Computed values

We ran HSE on beta-AgGaO2 ((100)-plane biaxial strain: -0.5%) and found that its E_onset (α = 10 μm⁻¹) is 3.612 eV, its optical reflectivity at a wavelength of 589 nm is 15.84 %, its refractive index at a wavelength of 589 nm is 2.292, its optical constant k at λ = 589 nm is 0.238, its refractive index at a wavelength of 193 nm is 2.007 and its optical constant k at λ = 193 nm is 0.539.
We ran r²SCANh on monoclinic HgZnSeTe (C2, #5) (50% unlike-species pairs, P1 ordering) (remark: doubtful: it includes the strain energy of another functional's geometry) and found that its ΔE relative to the Cc configuration is 16.07 meV/atom.
We ran HSE on rhombohedral Mg7S5Se2 (R-3m, #166) ((0001)-plane biaxial strain: -2.4%) and found that its a-axis length is 3.634 angstrom, its length of lattice vector c is 64.67 angstrom, its density is 3.290 g/cm3, its mean nearest-neighbor separation is 2.592 angstrom, its shortest Se nearest-neighbour distance is 2.655 angstrom and its longest Se bond length in the first coordination shell is 2.655 angstrom.
When rhombohedral LuGaB2O6 (R-3, #148) is calculated with GGA-PBEsol, the electron band mass is 0.58 m_0.
When Zn2Ga2S2Se3 (P-3m1) is calculated with rev-vdW-DF2, the bulk modulus B0 is 42 GPa.
When rhombohedral GdYP2 (R-3m, #166) ((0001)-plane biaxial strain: -2.4%) is calculated with r²SCAN, the density of states within about 0.2 eV of the Fermi energy is 0.090 states/eV per atom, the electron spin polarization in an energy window around EF is 21.75 % and the maximum site-projected spin moment is 6.791 Bohr magnetons.
We ran HSE on tetragonal IrRh6Zn (P4/mmm, #123) and found that its elastic stiffness coefficient c44 is 176.0 GPa, its Poisson's ratio (Hill) is 0.264, its longitudinal wave velocity of the polycrystalline aggregate is 5.939 km s⁻¹, its transverse sound velocity vt of the polycrystalline aggregate is 3.363 km s⁻¹ and its Debye temperature from elastic constants is 466.7 K.
We ran DFT-LDA on Li2GeTe3 (Imm2) and found that its average volume per atom is 28.7 Å3/atom.
When LaScOSe2 (P4/nmm) is calculated with vdW-DF2, the E_form is -2.57 eV atom⁻¹.
When rhombohedral Sc2AsTe (R-3m, #166) (uniaxial strain ∥ [11-20]: +3%) is calculated with DFT-LDA, the average volume per atom is 21.7 Å3/atom.
When tetragonal Fe6GaGe (P4/mmm, #123) is calculated with r²SCAN, the average volume per atom is 12.1 Å3/atom.
When TcPt3O6 (Cmmm) (+3% biaxial strain in the (010) plane, other dimensions held) is calculated with rev-vdW-DF2, the density of states within about 0.2 eV of the Fermi energy is 0.511 states/eV per atom, the energy relative to the unstrained structure is 30.68 meV/atom and the mean in-plane normal stress in the tension-positive convention is 13.27 GPa.